Computed values

## Al1 Co2 Si1 (Fm-3m, #225), -0.8% (110) biaxial strain
TPSS results
net magnetic moment μ: 0.29 μB per atom